1. Rb2BiNbO6 [Fm-3m]: HSE06 hybrid DFT V/N 13.8 Å³/atom
2. Na2NiC6 [P4/mmm]: HSE06 hybrid DFT V/N 14.3 Å³/atom
3. LaCu3Mo6As2S6 [R-3]: r2SCAN meta-GGA V/N 17.1 Å³/atom
4. Li4LuSc3C2O4 [R-3m]: r2SCAN meta-GGA V/N 10.7 Å³/atom